| Compound | Symmetry | Case | Method | Computed electronic band gap [eV] |
|---|---|---|---|---|
| ordered Hf0.75Zr0.25S2 | R-3m | uniaxial [1-100] strain of +2.4% | HSE06+D3 | 1.83 |